CoNiAl2 (Pm) was studied in PBEsol, where its volume per atom equals 12.0 A^3/atom.